HSE gives CrMo2Se2S4 (#160) an electronic dielectric constant of 16.8, a n of 4.10, a birefringence δ of 2.329, a R (below Eg) of 0.370 and an electronic polarisability of 33.7 Å³ per formula unit. r²SCAN predicts that Y2(CO3)3 (I213) has an electronic dielectric constant of 2.65, a phonon contribution to the static permittivity of 4.70, a n of 1.63, a birefringence δ of 0.000, a R (below Eg) of 0.057 and an electronic polarisability of 16.1 Å³ per formula unit. HSE predicts that strontium yttrate (#227) has an electronic dielectric constant of 3.30, a n of 1.82, a birefringence δ of 0.000, a R (below Eg) of 0.084 and an electronic polarisability of 12.1 Å³ per formula unit. HSE predicts that Er3GaS6 (Cmc21) has an electronic dielectric constant of 5.75, a n of 2.40, a birefringence δ of 0.055, a R (below Eg) of 0.169 and an electronic polarisability of 32.5 Å³ per formula unit. r2SCAN and r2SCAN+rVV10 predicts that YBiS3 (#11) has an electronic dielectric constant of 7.08, a phonon contribution to the static permittivity of 10.8, a n of 2.66, a birefringence δ of 0.501, a R (below Eg) of 0.206 and an electronic polarisability of 20.6 Å³ per formula unit. r2SCAN and r2SCAN+rVV10 gives TlTmTe2 (R-3m) an electronic dielectric constant of 8.95, a phonon contribution to the static permittivity of 11.4, a n of 2.99, a birefringence δ of 0.118, a R (below Eg) of 0.249 and an electronic polarisability of 23.0 Å³ per formula unit. HSE gives Ba2Sr3CaMg2Si4O16 (#156) an electronic dielectric constant of 3.07, a n of 1.75, a birefringence δ of 0.038, a R (below Eg) of 0.075 and an electronic polarisability of 35.2 Å³ per formula unit. HSE predicts that SrCrSeO6 (#5) has an electronic dielectric constant of 3.87, a n of 1.97, a birefringence δ of 0.375, a R (below Eg) of 0.106 and an electronic polarisability of 13.3 Å³ per formula unit.